Computed values

| Crystal | Space group | Case | Functional | Result | observed |
|---|---|---|---|---|---|
| tetragonal ZrGeO$_4$ (zirconium orthogermanate) | P4/nbm | - | MACE-MPA-0+D3(BJ) (machine-learned potential) | lowest zone-center optical phonon frequency (negative if imaginary) 142.2 cm^-1 | - |
| anti-Ruddlesden-Popper Sr$_4$Sb$_2$O | - | +6.75% shear, axes [100] and [001] | DFT (PBEsol) | lowest zone-center optical phonon frequency (negative if imaginary) -41.85 cm^-1 | - |
| tetragonal AlIn$_2$Sb$_3$ | I-4m2 | +0.5% biaxial strain parallel to (001) | DFT (PBEsol) | lowest zone-center optical phonon frequency (negative if imaginary) 39.00 cm^-1 | - |
| wurtzite magnesium monoxide | - | +1.8% shear, axes [1-100] and [0001] | r²SCAN+D4 | lowest zone-center optical phonon frequency (negative if imaginary) 198.5 cm^-1; average ε$_∞$ 2.817; long-wavelength refractive index n$_∞$ averaged over polarisation directions 1.679 | unstrained MgO (Fm-3m): electronic permittivity = 2.95 (square of refractive index), refractive index = 1.736 (visible spectrum) |
| alpha-germanium(II) telluride | - | -1.5% biaxial strain parallel to (0001) | PET-OMat-S (machine-learned potential) | lowest zone-center optical phonon frequency (negative if imaginary) 111.1 cm^-1 | - |
| cubic Cs3AlF6 | Fm-3m | +2% uniaxial strain along [111] | DFT (PBEsol) | lowest zone-center optical phonon frequency (negative if imaginary) -46.70 cm^-1; average ε$_∞$ 2.330; long-wavelength refractive index n$_∞$ averaged over polarisation directions 1.526; birefringence (n$_e$ − n$_o$) -0.004 | - |
| PbTiO2Se | P4/mmm | - | r2SCAN meta-GGA | lowest zone-center optical phonon frequency (negative if imaginary) -373.0 cm^-1 | - |
| tetragonal BaSe$_2$ (barium diselenide) | I4/mmm | - | DFT-LDA | lowest zone-center optical phonon frequency (negative if imaginary) 34.92 cm^-1 | - |
| L10 CuAu | - | - | DFT (PBE) | lowest zone-center optical phonon frequency (negative if imaginary) 143.4 cm^-1 | - |
| cubic GaAuLi$_2$ | F-43m | - | SevenNet-l3i5 (machine-learned potential) | lowest zone-center optical phonon frequency (negative if imaginary) 97.10 cm^-1 | - |
| monoclinic Zn$_3$Hg$_2$CdS$_6$ | Cm | - | SevenNet-l3i5+D3(BJ) (machine-learned potential) | lowest zone-center optical phonon frequency (negative if imaginary) 21.78 cm^-1 | - |
| tetragonal LiBS$_2$ (lithium metathioborate) | I-42d | - | MACE-MPA-0 (machine-learned potential) | lowest zone-center optical phonon frequency (negative if imaginary) 151.7 cm^-1 | - |
| rhombohedral NaBiS$_2$ (sodium bismuth disulfide) | R-3m | - | DFT (PBE) | lowest zone-center optical phonon frequency (negative if imaginary) 80.88 cm^-1 | - |
| AlNbO4 | P-4m2 | - | DFT (PBE) | lowest zone-center optical phonon frequency (negative if imaginary) 49.87 cm^-1 | - |
| CsCl-type TlCa | - | +3.38% shear, axes [001] and [110] | PET-OMat-S (machine-learned potential) | lowest zone-center optical phonon frequency (negative if imaginary) 109.5 cm^-1 | - |
| orthorhombic WVSi$_2$ | Pmmm | - | DFT-LDA | lowest zone-center optical phonon frequency (negative if imaginary) -137.3 cm^-1 | - |